DFT results

Q: What does HSE06+BSE give for LiCa₂AgI₆ (#146)?
A: The binding energy E_bind of the lowest momentum-direct exciton is 0.653 eV, the optical gap (lowest bright exciton) is 3.559 eV and the n at 589 nm including e–h interaction is 2.248.